formula & system & method & C-centred 2p character of the orbital holding the additional electron in the fragmented anion [%] & O-centred 2p character of the orbital holding the additional electron in the fragmented anion [%] & contribution from outside the free atoms' occupied shells to the added electron's orbital in the fragmented anion [%] & excess-electron orbital RMS radius, dissociated anion [Å] \\
\hline
gaseous Pt(CO)3(NMe3) & name: tricarbonyl(trimethylamine)platinum & ωB97M-V//ωB97X-D3(BJ) & 62 & 23 & 14 & 2.4 \\